Simulation summary

Calculations on lanarkite-type Pb2O(SeO4) with r2SCAN yield a ratio of bulk to shear moduli (K/G) of 2.73, a v_l of 2.97 km s⁻¹, a v_t of 1.47 km s⁻¹, an average sound velocity of 1.65 km s⁻¹, a Debye temperature of 193 K and a minimal lattice thermal conductivity (k_min) of 0.51 W/m-K.
With r2SCAN+U shifted to the HSE06 gap, we obtain for Gd2Mo2O7 in I41/a a static index of refraction (electronic only) of 2.42, a high-frequency dielectric constant ε_∞ of 5.87, a RI at 589 nm of 2.33, an optical birefringence (λ → ∞) of 0.008, a birefringence at 589 nm of 0.030 and a direct absorption onset at α = 1 μm⁻¹ of 1.41 eV.